We ran DFT-r2SCAN on MgLa$_6$Ge$_2$S$_{14}$ (P3) and found that its averaged La self-IFC is 114 N/m, its averaged Mg self-IFC is 81 N/m, its averaged Ge self-IFC is 268 N/m and its averaged S self-IFC is 112 N/m.
When MgBeS2 (Cm) is calculated with DFT-r2SCAN, the averaged Mg self-IFC is 127 N/m, the averaged Be self-IFC is 116 N/m and the averaged S self-IFC is 154 N/m.
When KPO$_2$NH (R-3) is calculated with DFT-r2SCAN, the averaged K self-IFC is 40 N/m, the averaged P self-IFC is 973 N/m, the averaged O self-IFC is 350 N/m, the averaged N self-IFC is 581 N/m and the averaged H self-IFC is 243 N/m.
We ran r2SCAN+U on FeBiBa$_2$O$_6$ (Fm-3m) and found that its averaged Ba self-IFC is 103 N/m, its averaged Bi self-IFC is 437 N/m, its averaged Fe self-IFC is 188 N/m and its averaged O self-IFC is 126 N/m.
When FeCu$_2$F$_6$ (P2$_1$/c) is calculated with r2SCAN+U, the averaged Cu self-IFC is 207 N/m, the averaged Fe self-IFC is 204 N/m and the averaged F self-IFC is 103 N/m.
When Er$_3$LaS$_6$ (P2$_1$/m) is calculated with DFT-r2SCAN, the averaged La self-IFC is 118 N/m, the averaged Er self-IFC is 137 N/m and the averaged S self-IFC is 110 N/m.
When Li3RuO4 (P2/c) is calculated with DFT-r2SCAN, the averaged Li self-IFC is 52 N/m, the averaged Ru self-IFC is 594 N/m and the averaged O self-IFC is 200 N/m.
We ran DFT-r2SCAN on LiCuF4 (P21/c) and found that its averaged Li self-IFC is 45 N/m, its averaged Cu self-IFC is 502 N/m and its averaged F self-IFC is 140 N/m.